Simulation summary

Compound, Symmetry, Case, Functional, Result
tetragonal CaTiO3, #140, biaxially strained by -4.5% in the (001) plane, r2SCAN meta-GGA, out-of-plane strain normal to (001) 3.215 %
intermetallic Nb2V3Mo, #166, biaxially strained by -2% in the (0001) plane, PET-OMAD-S (machine-learned potential), E_strain 7.056 meV/atom; mean in-plane stress (negative in compression) -3.750 GPa